formula & system & theory & remark & result \\
\hline
tricarbonyl(1,3-cyclohexadiene)ruthenium adsorbed on α-cristobalite SiO2(101) with 4.9 single silanols per nm² & not dissociated, surface concentration 0.61E14 cm-2 & RPBE-D3//r²SCAN+rVV10 & the same calculation in r2SCAN+rVV10 missed its lab check & adsorption energy, negative when adsorption is favourable -0.58 eV \\
HF adsorbed on Ge(110)-(1×1)-H with monolayer H termination of the top Ge atoms & not dissociated, surface concentration 0.74E14 cm-2 & RPBE-D3//r²SCAN+rVV10 & not checked against measurements & adsorption energy, negative when adsorption is favourable -0.14 eV \\
C₂H₂ on amorphous HfO₂ with 6.7 OH/nm² & not dissociated, surface concentration 0.84E14 cm-2 & HSE06-D3//r²SCAN+rVV10 & not checked against measurements; one small patch, and a learned potential made the glass & adsorption energy, negative when adsorption is favourable -0.62 eV \\
CO adsorbed on Si(110)-(1×1)-H with monolayer H termination of the top Si atoms & not dissociated, surface concentration 0.80E14 cm-2 & RPBE-D3//r²SCAN+rVV10 & not checked against measurements & adsorption energy, negative when adsorption is favourable -0.10 eV \\
C₂H₄(ads) on CoSi₂(111) with Si termination & - & r²SCAN+rVV10//rev-vdW-DF2 & the same calculation in rev-vdW-DF2 missed its lab check & surface binding energy of the adsorbate, Eb (negative if bound) -1.09 eV; formation energy relative to CH₄(g) and H₂(g) 1.53 eV \\
atomic Cl adsorbed on hydroxylated monoclinic ZrO₂(1̄11), with 4.5 bridging OH per nm² & surface coverage 0.75 /nm² & RPBE-D3//r²SCAN+rVV10 & not checked against measurements & adsorption energy, negative when adsorption is favourable -1.29 eV; adsorption energy per half Cl₂ molecule consumed, free Cl₂ as reference 0.01 eV \\
H₂O adsorbed on AlN(0001), F-terminated at θ = 3/4 with respect to top Al & not dissociated, surface concentration 1.00E14 cm-2 & RPBE-D3//r²SCAN+rVV10 & not checked against measurements; the slab has an unscreened polarization field; a bond of the surface opens & adsorption energy, negative when adsorption is favourable -1.98 eV \\
TiCl₄(ads) on clean W(110) & not dissociated, surface concentration 0.88E14 cm-2 & RPA@PBEsol//r²SCAN+rVV10 & not checked against measurements; the RPA's k-mesh may be too coarse; at best metastable, as a reacted form is lower in r2SCAN+rVV10 & adsorption energy, negative when adsorption is favourable -3.60 eV \\
H₂O adsorbed on hydroxylated α-Al₂O₃(11̄02), with 4.1 terminal OH and 4.1 bridging OH per nm² & not dissociated, surface concentration 0.82E14 cm-2 & RPBE-D3//r²SCAN+rVV10 & not checked against measurements & adsorption energy, negative when adsorption is favourable -1.69 eV \\
SiBr₄/C54-TiSi₂(131) (Si/Ti-terminated, axis convention a < b < c) & - & r²SCAN+rVV10//rev-vdW-DF2 & the same calculation in rev-vdW-DF2 missed its lab check; a pose with a barely broken bond is lower; some starts fell apart, so it may be short-lived & surface binding energy of the adsorbate, Eb (negative if bound) -0.83 eV; reaction energy to form it from the gases HBr, SiH₄ and H₂ -3.96 eV \\
EtCOOH adsorbed on β-Si3N4(0001) with 6.0 F and 6.0 NH per nm² & not dissociated, surface concentration 0.67E14 cm-2 & ωB97M-V//r²SCAN+rVV10 & not checked against measurements & adsorption energy, negative when adsorption is favourable -0.76 eV \\
HCl on GaN(0001), top Ga atoms three-quarters NH₂-terminated and one-quarter NH₃-terminated & not dissociated, surface concentration 0.95E14 cm-2 & RPA+rSE@PBEsol//r²SCAN+rVV10 & not checked against measurements; the slab has an unscreened polarization field; at best metastable, as a reacted form is lower in r2SCAN+rVV10 & adsorption energy, negative when adsorption is favourable -0.13 eV \\